Calculated properties

Crystal	Space group	Functional	Largest electro-optic tensor element rij [pm/V]	Largest EO figure of merit n³r [pm/V]	Maximum n³r/ε with ε along the applied field [pm/V]
KLiSi2O5	P21	DFT (r2SCAN)	0.77	2.86	0.48